DFT results

Q: What does HSE06 give for KAgO2 [No. 15]?
A: The shortest interatomic distance involving Ag is 1.988 Å.

Q: What does r²SCAN give for Ag4SeF2 [P21/m]?
A: The shortest interatomic distance involving Ag is 2.136 Å.

Task: estimate the r²SCAN result for AgCu8 [No. 12].
Answer: shortest interatomic distance involving Ag 2.620 Å